Simulation summary

1. HfNb₅(110) surface (Cmmm, no. 65): r²SCAN specific surface energy 2.22 J m⁻²